compound & space group & method & bulk modulus [GPa] \\
\hline
GaSnTe & C2/m & r²SCAN+D3(BJ) & 27 \\
CoIn3Mg & Pm-3m & r2SCAN & 58 \\
AgCdNaSe2 & P3m1 & PBEsol & 34 \\
Fr2MgSSe & Ima2 & PET-MAD-S 1.6 (machine-learned potential) & 22 \\
LaNi9Y2 & R-3m & MACE-MPA-0 (machine-learned potential) & 122 \\
GeNi5S2 & I4/mmm & rVV10 & 65 \\
Ba2CaOP2Sr & Immm & optB88-vdW & 52 \\
MgZnTi2O6 & R3 & rigid-ion Morse (force field) & 165 \\
Ga2PdSc4Zn & R-3m & PBEsol & 95 \\
MoNbTaW & P4mm & MACE-MPA-0 (machine-learned potential) & 276 \\
C4HfW2Zr & C2/m & PBEsol & 317 \\
Ag3BaO6Sr2 & C2/m & r2SCAN & 101 \\